Calculated properties

crystal & space group & case & method & remark & result \\
\hline
SnPt2Se6 & #12 & - & DFT (PBE) & doubtful & DOS within ~0.2 eV of EF 0.119 states/eV per atom \\
Hf4PtCd (100) & #12 & t_film = 11.3 Å & DFT (PBEsol) & - & mean nearest-neighbor separation 2.797 Å; film thickness t from the outermost nuclear positions 9.394 Å; min. internuclear distance 2.650 Å \\
Sn2SSeTe2 & P3m1 & - & PBE+D3(BJ) & - & DOS within ~0.4 eV of EF 0.381 states/eV per atom \\
PtGe2 (010) & #58 & t_film = 12.4 Å & optB86b-vdW & doubtful: it includes the strain energy of another functional's geometry & γ_surf 1.4 J/m2 \\
HfTiCo2Sb2 & R3m & (11-20) surface, 6.3 Å film & HSE06 hybrid DFT & - & computed minimum direct band gap 0.522 eV \\
WMoTe4 & #31 & free-standing 2D crystal, N = 2 layers & rVV10 & - & computed bandgap 0.0 eV \\
IrCo (11-20) & #166 & t_film = 7.8 Å & DFT (PBE) & doubtful & work function φ 4.3 eV \\
TaWS4 & - & La substituting for Ta in a sheet, 1 in 6 & DFT (PBE) & - & work function φ 5.8 eV \\